DFT results

orthorhombic In2Au3Ba [Cmcm, orthorhombic] | DFT-r2SCAN | D_calc: 10.5 g cm⁻³